Calculated properties

crystal, case, method, remark, coating-induced work function change [eV]
"β-Mo2N, clean (001) surface", "ordered monolayer of the phosphonic acid C18H39O3P (R-PO(OH)2 → RPO3H* + ½ H2, R = octadecyl), 3.69 molecules per nm², 2 per cell", optB88-vdW on rev-vdW-DF2 geometries, "this kind of calculation missed its lab check; r2SCAN+rVV10's magnetism here may be an artefact; such changes were mostly too negative; noisy by about 0.05 eV; protons moved, so the layer isn't quite the equation's product", -1.12
adsorbate-free W(110) surface, "ordered monolayer of the carboxylic acid C12H25NO2 (R-COOH → RCOO* + ½ H2, R = 11-aminoundecyl), 4.04 molecules per nm², 2 per cell", BEEF-vdW on rev-vdW-DF2 geometries, "this kind of calculation missed its lab check; such changes were mostly too negative; a carboxylate has bent over, and binds through its carbon too", -2.10